Task: estimate the AM05 result for a (001)-oriented surface of vanadium dioxide(R) (5.6 Å film).
Answer: density of electronic states g(E) within roughly 0.2 eV on either side of the Fermi level 0.511 states/eV per atom, spin polarization near EF 87.28 % and maximum local spin moment 0.801 μB

Task: estimate the PW91 result for RuNiSi4 (P4/mmm).
Answer: density of electronic states g(E) within roughly 0.2 eV on either side of the Fermi level 0.359 states/eV per atom

Q: What does r2SCAN give for Ge2SiC (R3m)?
A: The density of electronic states g(E) within roughly 0.2 eV on either side of the Fermi level is 0.105 states/eV per atom.

Q: What does LDA (VWN) give for the (001) surface of Ag (Fm-3m) (12.2 Å film)?
A: The density of electronic states g(E) within roughly 0.2 eV on either side of the Fermi level is 0.276 states/eV per atom.